Relaxed structures from a DFT study of these cases:
- a Ga dangling bond (backed by two As and one O) with Si in place of the Ga near the interface of Al2O3 on Ga-terminated GaAs(001)
- a Ga dangling bond (backed by two As and one O) near the interface of Al2O3 on Ga-terminated GaAs(001)

They can include metastable forms and reference structures, such as a clean host or a free molecule. Learned potentials proposed many of the starting structures, and made any amorphous part.

A periodic cell (Al56As48Ga55HO95Si, charge -2), relaxed in r2SCAN:
256
Lattice="11.3358 0 0 0 11.3358 0 -0.0466 0.1965 31.2178" pbc="T T T"
O 1.719 4.087 0.244
Ga 8.658 8.703 0.15
Ga 2.584 8.826 0.223
Ga 8.16 2.752 0.259
Ga 5.791 5.513 0.313
Ga 0.131 11.258 0.304
Ga 5.266 0.478 0.479
Ga 2.855 2.908 0.975
As 9.809 4.304 1.373
As 1.256 7.164 1.461
As 7.055 7.275 1.478
As 4.097 10.067 1.696
As 9.885 10.067 1.725
As 1.326 1.339 1.906
As 6.954 1.47 1.868
As 4.358 4.453 1.939
Ga 8.448 5.748 2.913
Ga 11.206 2.972 2.983
Ga 2.681 5.85 3.028
Ga 11.284 8.541 3.042
Ga 5.597 8.612 2.996
Ga 8.436 0.05 3.187
Ga 5.684 2.975 3.323
Ga 2.77 11.352 3.291
As 1.31 4.357 4.434
As 9.834 7.135 4.434
As 4.146 7.234 4.447
As 9.828 1.57 4.493
As 6.98 9.969 4.515
As 4.183 1.518 4.601
As 7.116 4.443 4.559
As 1.304 9.929 4.574
Ga 11.234 0.104 5.909
Ga 2.712 2.954 5.932
Ga 5.566 5.811 5.893
Ga 11.248 5.752 5.899
Ga 8.419 8.548 5.9
Ga 5.601 0.083 5.979
Ga 8.453 2.956 5.97
Ga 2.763 8.575 5.971
As 1.307 1.511 7.337
As 4.156 4.377 7.31
As 1.327 7.157 7.341
As 6.981 7.188 7.341
As 9.815 10.009 7.305
As 7.015 1.531 7.351
As 9.857 4.358 7.365
As 4.165 10.007 7.366
Ga 11.236 8.599 8.746
Ga 2.725 0.082 8.767
Ga 8.428 0.098 8.762
Ga 5.561 2.947 8.751
Ga 11.237 2.919 8.787
Ga 2.748 5.764 8.777
Ga 8.396 5.761 8.764
Ga 5.583 8.605 8.794
As 4.153 1.502 10.14
As 9.811 1.513 10.203
As 1.321 4.341 10.158
As 6.968 4.363 10.175
As 4.147 7.199 10.192
As 9.82 7.178 10.153
As 1.295 10.009 10.181
As 7.021 10.026 10.17
Ga 5.592 0.105 11.578
Ga 11.227 0.091 11.638
Ga 2.712 2.894 11.553
Ga 8.365 2.94 11.624
Ga 5.568 5.794 11.626
Ga 11.233 5.757 11.589
Ga 2.698 8.588 11.64
Ga 8.425 8.595 11.601
As 4.089 4.333 12.919
As 1.307 1.535 13.016
As 6.938 1.535 13.036
As 9.818 4.349 13.001
As 1.29 7.126 13.041
As 7.001 7.225 13.024
As 4.157 10.048 12.962
As 9.844 9.97 13.041
Ga 2.818 0.181 14.403
Ga 5.452 2.998 14.412
Ga 2.606 5.56 14.444
Ga 8.478 5.835 14.438
Ga 5.509 8.619 14.44
Ga 8.337 11.353 14.398
Ga 11.236 2.972 14.474
Ga 11.274 8.563 14.535
As 6.904 4.467 15.691
As 4.203 6.906 15.67
As 9.825 1.406 15.783
As 1.626 9.922 15.755
As 3.993 1.722 15.941
As 6.887 10.061 15.856
As 1.085 4.425 16.015
As 9.698 7.317 15.968
Ga 8.148 2.81 16.876
Ga 0.187 11.403 16.999
Ga 5.648 0.406 17.118
Ga 2.942 8.18 17.246
Si 5.461 5.614 17.37
Ga 2.197 2.789 17.514
Ga 8.127 8.634 17.64
Ga 11.115 6.409 17.752
O 6.869 1.74 17.894
O 6.381 6.868 17.923
O 1.25 7.681 17.902
O 1.196 1.257 18.161
O 8.656 3.576 18.463
O 11.126 10.378 18.494
O 4.235 8.37 18.613
O 4.689 11.107 18.61
O 11.232 4.945 18.894
O 2.727 3.765 19.046
Al 0.517 8.831 19.088
O 10.409 7.551 19.194
O 2.063 9.994 19.373
Al 7.477 2.408 19.499
Al 5.973 7.663 19.51
Al 1.005 11.432 19.589
Al 9.948 3.841 19.708
Al 3.748 9.644 19.75
Al 5.251 0.565 20.021
Al 4.348 3.774 20.013
O 6.307 3.773 20.067
Al 1.306 4.704 20.074
O 7.577 6.947 20.218
O 6.946 0.633 20.291
O 1.918 6.512 20.315
O 9.007 2.34 20.428
O 0.25 3.107 20.393
O 5.216 6.263 20.444
Al 9.156 7.622 20.448
O 6.131 9.238 20.502
O 4.399 2.041 20.597
Al 7.093 5.318 20.744
O 10.889 11.377 20.804
O 9.022 4.927 20.87
O 0.356 8.789 20.9
O 1.858 0.932 21.028
Al 3.561 6.626 21.003
O 8.9 9.318 21.005
O 4.257 10.883 21.139
O 3.328 4.636 21.241
O 3.748 8.416 21.157
Al 7.436 10.394 21.168
Al 9.71 1.167 21.405
Al 0.628 7.073 21.47
Al 10.492 9.85 21.629
Al 3.437 1.057 21.745
Al 0.887 2.223 21.728
O 0.365 5.242 21.68
O 10.032 7.142 22.048
O 8.608 0.163 22.24
Al 5.032 9.252 22.154
Al 10.01 5.256 22.371
O 6.8 5.237 22.516
O 10.764 1.83 22.693
O 2.135 2.834 22.833
O 6.507 10.301 22.824
O 3.563 6.504 22.912
Al 3.024 4.509 23
O 6.033 7.87 23.029
O 1.096 7.605 23.13
O 6.704 2.111 23.227
O 9.043 3.856 23.334
Al 5.418 6.18 23.281
O 4.008 0.843 23.409
O 10.748 9.712 23.4
Al 7.255 3.809 23.466
O 4.67 4.335 23.609
O 3.738 9.398 23.593
Al 7.659 0.336 23.735
Al 10.694 7.606 23.836
Al 2.711 7.883 23.784
O 10.625 5.811 24.04
Al 9.853 2.476 24.051
Al 7.122 8.883 24.06
Al 5.343 1.651 24.224
O 1.525 0.726 24.272
Al 3.095 10.891 24.439
Al 0.402 10.717 24.494
Al 1.567 2.624 24.608
O 2.081 4.481 24.574
O 8.224 10.204 24.605
O 8.801 7.823 24.671
O 8.757 1.398 24.848
O 11.182 3.098 25.003
O 6.832 4.198 25.137
O 5.305 6.275 25.053
O 1.772 9.743 25.059
O 6.408 0.519 25.189
Al 5.017 4.452 25.381
Al 10.896 4.82 25.414
O 4.686 2.644 25.501
O 2.395 7.212 25.507
Al 9.51 9.402 25.464
O 11.039 8.158 25.602
O 6.103 8.959 25.609
O 10.617 10.807 25.838
O 3.989 11.396 25.927
Al 2.282 5.487 26.026
Al 1.361 8.478 26.224
Al 5.858 7.332 26.309
Al 5.648 10.532 26.344
Al 7.785 1.167 26.402
O 2.047 2.32 26.377
O 9.413 5.125 26.354
Al 8.984 7.126 26.48
Al 3.714 1.729 26.586
Al 7.616 4.58 26.679
O 3.789 4.866 26.66
O 0.656 5.255 26.752
O 7.357 6.514 26.782
O 7.939 2.796 27.046
O 8.901 8.935 27.081
O 4.636 7.238 27.581
Al 10.537 11.094 27.56
O 6.675 11.508 27.6
O 9.072 0.691 27.816
Al 0.875 2.308 27.761
O 6.091 4.54 27.801
O 2.096 9.019 27.769
O 4.838 9.845 27.837
O 0.705 0.565 28.022
O 10.69 3.166 27.999
O 9.937 6.925 28
Al 10.407 5.186 28.1
O 4.363 1.692 28.205
Al 4.543 5.542 28.256
Al 9.028 2.663 28.435
Al 3.762 8.542 28.383
O 11.013 9.714 28.527
Al 9.659 8.559 28.75
Al 4.851 11.328 28.748
O 8.67 4.516 28.794
Al 1.433 10.364 28.908
O 1.871 2.847 29.114
O 3.09 5.368 29.152
Al 7.702 11.466 29.202
Al 6.988 4.877 29.29
O 3.037 11.301 29.278
Al 3.149 1.728 29.518
O 0.127 5.371 29.572
O 5.728 6.066 29.722
O 8.419 9.846 29.701
Al 1.733 4.584 29.787
O 8.29 1.855 29.882
O 3.539 8.477 30.068
O 6.016 11.461 30.075
H 10.775 0.959 30.386
O 9.784 7.735 30.465
O 1.19 10.156 30.697
O 6.891 4.223 30.919
O 3.941 1.98 31.048
Ga 10.863 6.27 31.128

A periodic cell (Al56As48Ga55HO95Si, charge -1, net moment 1 μB), relaxed in r2SCAN:
256
Lattice="11.3358 0 0 0 11.3358 0 -0.0466 0.1965 31.2178" pbc="T T T"
Ga 8.669 8.701 0.163
Ga 2.582 8.827 0.236
Ga 8.167 2.752 0.266
O 1.704 4.064 0.267
Ga 5.802 5.51 0.318
Ga 0.14 11.26 0.313
Ga 5.273 0.477 0.499
Ga 2.863 2.903 0.993
As 9.821 4.3 1.381
As 1.266 7.158 1.469
As 7.069 7.271 1.485
As 4.109 10.06 1.708
As 9.9 10.066 1.735
As 1.341 1.33 1.922
As 6.97 1.469 1.878
As 4.371 4.451 1.944
Ga 8.467 5.748 2.916
Ga 11.227 2.974 2.987
Ga 2.701 5.853 3.032
Ga 11.303 8.542 3.046
Ga 5.618 8.611 3.004
Ga 8.458 0.053 3.194
Ga 5.704 2.979 3.325
Ga 2.792 11.349 3.302
As 1.336 4.359 4.44
As 9.858 7.135 4.437
As 9.853 1.572 4.501
As 4.171 7.233 4.456
As 7.009 9.969 4.524
As 4.21 1.519 4.606
As 7.139 4.442 4.562
As 1.328 9.926 4.582
Ga 11.267 0.109 5.908
Ga 2.746 2.96 5.932
Ga 5.597 5.81 5.893
Ga 11.279 5.761 5.897
Ga 8.456 8.55 5.904
Ga 5.636 0.089 5.976
Ga 8.482 2.962 5.97
Ga 2.795 8.581 5.973
As 1.347 1.514 7.338
As 4.194 4.376 7.319
As 1.36 7.164 7.347
As 7.018 7.185 7.341
As 9.862 10.01 7.313
As 7.05 1.535 7.356
As 9.891 4.366 7.363
As 4.202 10.016 7.365
Ga 8.469 0.098 8.75
Ga 2.777 0.1 8.764
Ga 11.278 2.929 8.77
Ga 5.603 2.95 8.758
Ga 2.786 5.772 8.769
Ga 8.441 5.77 8.759
Ga 5.624 8.608 8.776
Ga 11.296 8.618 8.76
As 4.202 1.506 10.161
As 9.866 1.509 10.184
As 1.362 4.346 10.151
As 7.022 4.369 10.18
As 4.189 7.211 10.182
As 9.861 7.199 10.153
As 1.38 10.024 10.204
As 7.062 10.023 10.155
Ga 2.756 2.915 11.55
Ga 5.644 0.083 11.573
Ga 11.301 0.12 11.623
Ga 8.419 2.916 11.593
Ga 5.613 5.814 11.6
Ga 11.289 5.783 11.558
Ga 8.467 8.616 11.592
Ga 2.799 8.613 11.664
As 4.144 4.361 12.905
As 9.868 4.356 12.949
As 6.997 1.51 13.012
As 1.375 1.551 13.036
As 1.345 7.157 13.025
As 7.019 7.262 13.015
As 4.286 10.024 13.047
As 9.898 10.012 13.013
Ga 5.488 2.968 14.35
Ga 8.446 5.786 14.32
Ga 2.893 0.165 14.406
Ga 11.289 3.03 14.434
Ga 2.781 5.696 14.417
Ga 8.441 11.408 14.394
Ga -0.017 8.612 14.466
Ga 5.693 8.655 14.609
As 6.899 4.445 15.631
As 9.886 1.527 15.756
As 4.276 6.976 15.822
As 9.823 7.137 15.812
As 1.631 9.936 15.758
As 4.096 1.683 15.918
As 1.35 4.374 15.962
As 7.194 10.085 16.002
Ga 0.218 0.174 16.922
Ga 8.174 2.863 16.884
Ga 5.775 0.403 17.137
Si 5.271 5.264 17.203
Ga 0.101 6.061 17.305
Ga 2.835 8.233 17.325
Ga 8.387 8.258 17.434
Ga 2.362 2.717 17.549
O 6.951 1.756 17.871
O 1.053 7.653 17.88
O 6.723 7.892 17.955
O 1.256 1.259 18.145
O 8.598 3.689 18.449
O 11.021 10.518 18.384
O 4.674 11.211 18.499
O 4.034 8.399 18.725
O 9.712 8.091 18.826
O 11.15 5.099 18.877
Al 0.143 8.859 18.884
O 2.735 3.763 19.092
Al 7.421 2.39 19.507
Al 6.015 7.786 19.541
O 1.819 9.916 19.471
Al 0.914 11.446 19.569
Al 9.878 3.879 19.678
Al 5.141 0.466 20.014
Al 1.219 4.716 20.003
Al 3.435 9.49 19.957
Al 4.345 3.678 20.083
O 6.247 3.747 20.073
O 6.84 0.642 20.306
O 9.011 2.279 20.309
O 0.214 3.138 20.288
O 5.227 6.321 20.339
O 1.94 6.427 20.332
O 7.556 6.959 20.26
Al 9.085 7.717 20.496
O 4.341 1.971 20.629
O 6.063 9.285 20.604
Al 7.02 5.339 20.731
O -0.01 8.528 20.674
O 10.821 11.296 20.789
O 8.946 4.879 20.873
O 1.761 0.963 20.997
Al 3.597 6.529 21.02
O 8.774 9.359 21.128
O 4.071 10.827 21.111
O 3.482 4.623 21.307
O 3.654 8.328 21.307
Al 7.348 10.465 21.257
Al 9.674 1.148 21.371
Al 0.623 6.996 21.451
O 0.274 5.217 21.63
Al 10.427 9.793 21.616
Al 0.847 2.305 21.677
Al 3.33 1.051 21.771
O 9.914 7.101 22.076
Al 5.009 9.221 22.222
O 8.53 0.245 22.255
Al 9.92 5.244 22.373
O 6.739 5.233 22.509
O 10.725 1.883 22.617
O 2.137 2.821 22.792
O 6.437 10.329 22.891
Al 3.089 4.472 23.044
O 3.57 6.44 22.962
O 1.075 7.628 23.052
O 6.016 7.86 23.076
O 6.666 2.107 23.263
O 8.987 3.86 23.337
O 10.773 9.701 23.347
O 3.978 0.825 23.415
Al 5.417 6.165 23.365
Al 7.19 3.81 23.485
O 3.724 9.381 23.633
O 4.707 4.295 23.7
Al 7.632 0.355 23.778
Al 10.655 7.581 23.828
Al 2.698 7.856 23.751
Al 9.819 2.477 24.022
O 10.637 5.791 24.021
Al 7.114 8.878 24.093
O 1.495 0.721 24.248
Al 5.31 1.633 24.255
Al 0.382 10.706 24.484
Al 3.079 10.878 24.463
Al 1.549 2.602 24.598
O 2.086 4.44 24.57
O 8.238 10.194 24.583
O 8.783 7.807 24.691
O 8.752 1.398 24.861
O 11.164 3.088 24.964
O 5.312 6.263 25.122
O 1.749 9.748 25.068
O 6.403 0.51 25.221
O 6.851 4.208 25.168
Al 10.886 4.804 25.404
Al 5.043 4.429 25.478
O 2.357 7.194 25.469
Al 9.491 9.386 25.489
O 4.699 2.621 25.559
O 11.029 8.155 25.576
O 6.115 8.956 25.646
O 10.6 10.792 25.83
O 3.979 11.388 25.939
Al 2.271 5.469 26.013
Al 1.35 8.467 26.218
O 9.415 5.131 26.349
Al 7.78 1.164 26.426
O 2.029 2.3 26.372
Al 5.869 7.333 26.364
Al 5.643 10.529 26.373
Al 8.985 7.111 26.501
Al 3.695 1.713 26.615
Al 7.634 4.577 26.711
O 3.756 4.858 26.691
O 0.649 5.236 26.739
O 7.364 6.512 26.839
O 7.931 2.788 27.063
O 8.894 8.922 27.098
O 4.618 7.234 27.603
Al 10.536 11.088 27.557
O 6.678 11.498 27.624
O 9.075 0.687 27.821
Al 0.87 2.299 27.769
O 6.062 4.534 27.792
O 2.088 9.005 27.765
O 4.829 9.843 27.856
O 0.703 0.555 28.022
O 10.686 3.164 27.997
O 9.963 6.922 28.002
Al 10.42 5.18 28.098
O 4.351 1.676 28.23
Al 4.519 5.54 28.282
Al 9.029 2.655 28.442
Al 3.747 8.541 28.397
O 11.012 9.707 28.524
O 8.65 4.519 28.765
Al 9.665 8.551 28.764
Al 4.842 11.317 28.78
Al 1.425 10.351 28.916
O 1.865 2.836 29.123
O 3.084 5.358 29.199
Al 7.703 11.459 29.22
Al 6.972 4.869 29.284
O 3.026 11.288 29.3
Al 3.138 1.715 29.543
O 0.122 5.354 29.581
O 5.722 6.058 29.727
O 8.426 9.842 29.715
Al 1.725 4.566 29.812
O 8.297 1.851 29.892
O 3.529 8.478 30.079
O 6.019 11.453 30.096
H 10.791 0.969 30.398
O 9.791 7.729 30.473
O 1.179 10.143 30.706
O 6.901 4.222 30.917
O 3.942 1.972 31.065
Ga 10.867 6.264 31.135

A periodic cell (Al56As48Ga55HO95Si), relaxed in r2SCAN:
256
Lattice="11.3358 0 0 0 11.3358 0 -0.0466 0.1965 31.2178" pbc="T T T"
Ga 8.668 8.699 0.168
Ga 2.57 8.821 0.239
Ga 8.164 2.745 0.264
O 1.735 4.09 0.256
Ga 5.795 5.505 0.326
Ga 0.132 11.258 0.317
Ga 5.269 0.474 0.498
Ga 2.867 2.909 0.99
As 9.818 4.292 1.385
As 1.262 7.151 1.476
As 7.067 7.267 1.485
As 4.104 10.055 1.705
As 9.9 10.062 1.741
As 1.343 1.334 1.915
As 6.97 1.461 1.879
As 4.374 4.446 1.959
Ga 8.467 5.744 2.918
Ga 11.229 2.969 2.993
Ga 2.703 5.85 3.042
Ga 5.617 8.61 3.004
Ga 11.305 8.538 3.053
Ga 8.458 0.048 3.201
Ga 5.711 2.972 3.334
Ga 2.792 11.35 3.298
As 1.339 4.353 4.449
As 9.861 7.128 4.443
As 9.858 1.567 4.508
As 4.176 7.233 4.464
As 7.009 9.961 4.53
As 4.214 1.512 4.611
As 7.146 4.439 4.57
As 1.333 9.927 4.585
Ga 11.274 0.106 5.914
Ga 2.753 2.954 5.937
Ga 5.608 5.813 5.898
Ga 11.285 5.756 5.903
Ga 8.46 8.542 5.907
Ga 5.64 0.084 5.983
Ga 8.492 2.96 5.976
Ga 2.801 8.584 5.978
As 4.205 4.376 7.319
As 9.867 10.003 7.315
As 1.356 1.508 7.351
As 7.059 1.53 7.36
As 9.903 4.359 7.377
As 1.368 7.162 7.352
As 7.031 7.179 7.36
As 4.209 10.013 7.381
Ga 8.479 0.092 8.75
Ga 2.786 0.098 8.781
Ga 11.29 2.922 8.784
Ga 5.617 2.954 8.752
Ga 2.801 5.772 8.765
Ga 8.457 5.759 8.775
Ga 5.637 8.609 8.787
Ga 11.299 8.613 8.758
As 4.215 1.526 10.166
As 9.878 1.49 10.198
As 1.384 4.347 10.155
As 7.041 4.345 10.197
As 4.206 7.201 10.189
As 9.876 7.197 10.169
As 1.378 10.014 10.213
As 7.069 10.037 10.171
Ga 5.658 0.122 11.575
Ga 11.307 0.105 11.643
Ga 2.775 2.927 11.565
Ga 8.439 2.888 11.612
Ga -0.015 5.782 11.557
Ga 5.644 5.808 11.597
Ga 8.467 8.613 11.594
Ga 2.811 8.609 11.651
As 9.906 4.335 12.931
As 4.188 4.353 12.934
As 1.397 1.546 13.043
As 1.395 7.133 13.032
As 7.025 7.259 13.021
As 9.904 9.985 13.046
As 4.279 10.065 13.009
As 7.017 1.497 13.083
Ga 8.467 5.741 14.292
Ga 2.902 0.164 14.412
Ga 5.506 2.968 14.412
Ga 11.31 3.011 14.427
Ga 2.841 5.698 14.446
Ga 0.026 8.583 14.463
Ga 8.466 11.366 14.465
Ga 5.609 8.636 14.563
As 6.922 4.475 15.689
As 9.897 1.524 15.791
As 9.924 7.045 15.782
As 1.596 9.98 15.773
As 4.017 7.237 15.91
As 4.124 1.648 15.972
As 1.407 4.321 15.96
As 7.095 10.036 16.049
Si 6.253 6.693 16.448
Ga 8.226 2.892 16.885
Ga 0.239 0.208 16.962
Ga 5.809 0.427 17.222
Ga 8.266 8.111 17.201
Ga 0.199 5.983 17.312
Ga 2.419 2.71 17.586
Ga 2.612 8.632 17.709
O 7.001 1.78 17.89
O 0.899 7.695 17.919
O 6.627 7.197 18.004
O 1.303 1.242 18.192
O 11.168 10.417 18.417
O 8.71 3.687 18.454
O 4.298 8.412 18.63
O 4.785 11.254 18.697
O 9.394 8.011 18.83
Al 11.068 8.708 18.797
O 11.26 5.083 18.914
O 2.922 3.882 18.961
O 2.32 9.995 19.232
Al 7.542 2.436 19.491
Al 5.742 7.603 19.566
Al 1.107 11.297 19.554
Al 10.026 3.88 19.671
Al 4.032 9.767 19.781
O 6.349 3.783 20.028
Al 5.201 0.798 20.128
Al 4.36 4.02 20.135
Al 1.361 4.76 20.134
O 4.859 6.003 20.172
O 6.912 0.766 20.328
O 9.12 2.321 20.329
O 0.349 3.168 20.339
O 1.855 6.598 20.282
O 7.286 6.908 20.404
O 6.052 9.318 20.434
Al 8.836 7.688 20.547
O 11.296 8.603 20.575
O 4.345 2.228 20.749
O 9.02 4.921 20.842
Al 7.208 5.19 20.783
O 10.88 11.282 20.768
O 1.842 0.879 21.012
Al 3.436 6.674 21.034
O 3.86 8.411 21.139
O 8.714 9.365 21.097
Al 7.317 10.502 21.199
O 4.268 11.01 21.192
O 3.022 4.633 21.279
Al 9.724 1.125 21.357
Al 0.538 7.078 21.4
O 0.275 5.293 21.644
Al 10.381 9.799 21.581
Al 0.888 2.209 21.672
Al 3.368 1.166 21.845
O 9.858 7.139 22.032
O 8.558 0.234 22.23
Al 5.012 9.266 22.244
Al 9.96 5.267 22.384
O 6.721 5.184 22.501
O 10.757 1.847 22.62
O 2.147 2.73 22.835
O 6.459 10.32 22.843
O 3.523 6.541 22.905
Al 2.946 4.474 23.043
O 1.029 7.676 23.011
O 6.025 7.861 23.032
O 6.655 2.1 23.256
O 9 3.851 23.3
Al 5.369 6.177 23.323
O 10.732 9.682 23.317
O 3.971 0.832 23.476
Al 7.211 3.785 23.498
O 4.601 4.362 23.617
O 3.702 9.391 23.59
Al 7.645 0.339 23.756
Al 10.623 7.62 23.821
Al 2.623 7.908 23.794
Al 9.824 2.458 24
O 10.609 5.824 24.018
Al 7.126 8.852 24.086
O 1.473 0.677 24.287
Al 5.322 1.609 24.278
Al 0.36 10.658 24.469
Al 3.063 10.877 24.468
Al 1.516 2.56 24.623
O 1.997 4.441 24.567
O 8.23 10.185 24.574
O 8.754 7.805 24.677
O 8.746 1.391 24.836
O 11.138 3.082 24.963
O 1.742 9.673 25.012
O 6.8 4.205 25.146
O 5.279 6.275 25.076
O 6.406 0.491 25.212
Al 4.988 4.443 25.406
Al 10.858 4.806 25.395
O 4.665 2.637 25.521
O 2.307 7.173 25.471
Al 9.461 9.378 25.512
O 10.998 8.162 25.571
O 6.094 8.949 25.618
O 10.593 10.77 25.826
O 3.968 11.378 25.95
Al 2.228 5.455 26.028
Al 1.313 8.452 26.237
O 9.376 5.126 26.324
Al 5.837 7.327 26.337
Al 7.782 1.144 26.419
O 2.015 2.298 26.38
Al 5.638 10.516 26.379
Al 8.948 7.087 26.502
Al 3.69 1.717 26.609
O 3.74 4.853 26.647
Al 7.59 4.562 26.704
O 0.606 5.234 26.742
O 7.323 6.496 26.81
O 7.913 2.777 27.036
O 8.854 8.899 27.1
O 4.598 7.225 27.581
Al 10.532 11.084 27.555
O 6.676 11.484 27.613
O 9.07 0.683 27.8
Al 0.854 2.293 27.782
O 6.039 4.519 27.793
O 2.078 9.008 27.754
O 4.824 9.828 27.857
O 0.695 0.548 28.022
O 10.667 3.157 27.992
O 9.933 6.909 27.996
Al 10.394 5.168 28.1
O 4.343 1.67 28.223
Al 4.498 5.53 28.261
Al 9.005 2.649 28.427
Al 3.735 8.527 28.393
O 11 9.689 28.503
O 8.62 4.509 28.743
Al 9.646 8.541 28.767
Al 4.821 11.304 28.782
Al 1.416 10.344 28.92
O 1.854 2.833 29.127
O 3.019 5.383 29.111
Al 7.686 11.451 29.221
Al 6.943 4.853 29.286
O 3.014 11.286 29.298
Al 3.131 1.715 29.543
O 0.092 5.34 29.584
O 5.676 6.028 29.728
O 8.422 9.839 29.713
Al 1.706 4.573 29.798
O 8.279 1.844 29.877
O 3.506 8.475 30.071
O 6.006 11.446 30.089
H 10.779 0.962 30.397
O 9.783 7.723 30.47
O 1.164 10.135 30.704
O 6.902 4.222 30.922
O 3.944 1.974 31.059
Ga 10.856 6.259 31.143
